Computed values

Formula  Symmetry  Case  Method  Remark  Result
interstitial Cl in amorphous Ga-Zn oxide (Ga:Zn = 2:1)  -  at a site where it rests at charge -1 as a chloride ion, with Cl bonded to Ga at 2.26 Å, Zn at 2.55 Å, Fermi level at the conduction band minimum, against ½Cl2  DD-PBE0  a learned potential made the glass; not checked against measurements; one site in one model; includes a lasting rearrangement of the glass  formation energy (charge -1) -0.93 eV
adsorbed Co(CO) on Co/Si-terminated CoSi2(110)  -  -  rev-vdW-DF2  this method missed its lab check  formation energy (against Co(s), CH4(g), H2O(g) and H2(g)) 0.03 eV
SiICH2CHCH2* on the Si-terminated RhSi(011) surface (MnP structure type, axes b < a < c)  -  -  optB88-vdW//rev-vdW-DF2  the same calculation in rev-vdW-DF2 missed its lab check  formation energy (against CH4(g), SiH4(g), HI(g) and H2(g)) 0.22 eV
O vacancy near the interface between monoclinic HfO2(001) and amorphous SiO2, HfO2 on top  -  0.8 Å into the monoclinic HfO2 from interface 2, at a site bonded to 2 Hf, Fermi level at the VBM of monoclinic HfO2, against O2 molecules  HSE  one site in one model; not checked against measurements  formation energy (charge +2) -1.45 eV; formation energy (charge +1) 2.20 eV; formation energy (charge 0) 6.40 eV; formation energy (charge -1) 11.82 eV
F on O's site in amorphous In-Zn oxide (In:Zn = 1:1)  -  at an O site originally bonded to Zn at 1.97 Å, Zn at 1.98 Å, Zn at 2.02 Å, In at 2.21 Å, Fermi level at the conduction band minimum, against ½F2 and ½O2  r²SCAN  a learned potential made the glass; not checked against measurements; one site in one model  formation energy (charge +1) -1.71 eV
Ta(ads) as an atomic adsorbate on Al-terminated Al3Ta(110)  -  -  optB88-vdW//rev-vdW-DF2  the same calculation in rev-vdW-DF2 missed its lab check  formation energy (against Ta(s)) 2.14 eV
cyclo[CH(SiH)CHCHCHCH] adsorbed on Ni-terminated δ-Ni2Si(100) (axes b < a < c)  -  -  optB88-vdW//rev-vdW-DF2  the same calculation in rev-vdW-DF2 missed its lab check  formation energy (against SiH4(g), CH4(g) and H2(g)) 3.70 eV
CCH2CH2CCCH2CHC adsorbed on Ir(211) already carrying 3.7 O adatoms per square nanometre  -  supercell area of 1.09 nm²  optB88-vdW//rev-vdW-DF2  the same calculation in rev-vdW-DF2 missed its lab check on clean surfaces; the layer rearranges into a higher form than its reference, and a lower one may exist  formation energy (against CH4(g) and H2(g)) 7.80 eV; change in adsorption energy from the clean surface (positive if weaker) 1.53 eV
nitrogen vacancy near the Si3N4/Si(001) interface  -  0.5 Å into the Si from interface 2, at a site bonded to 3 Si, Fermi level at the VBM of Si, against N2 molecules  HSE  one site in one model; not converged with the cell's size; not checked against measurements  formation energy (charge -1) 3.87 eV
one N atom replacing one O atom in a-In2O3  -  O site with original O–In bond lengths of 2.12, 2.15, 2.17 and 2.47 Å, EF at the CBM, referenced to ½N2 and ½O2  HSE  a learned potential made the glass; not checked against measurements, and a related check on crystals missed; one site in one model  formation energy (charge -1) 4.17 eV
hydrogen interstitial close to the amorphous Al2O3/amorphous InGaZn4O7 interface  -  within amorphous InGaZn4O7, 4.4 Å off interface 2, attached to 1 O in charge state q = +1, to 1 In and 1 Zn in charge state q = -1, electron chemical potential at the VBM of a-InGaZn4O7, H2 molecules as reference  r²SCAN  one site in one model; its depth differs with its charge; not checked against measurements  formation energy (charge -1) 2.45 eV
RuAl  Pm-3m  neutral Al vacancy  RPBE on r²SCAN geometries  not checked against measurements; the vacancy wasn't relaxed in its final electronic state; the vacancy reconstructs  formation energy (against bulk Al) 3.54 eV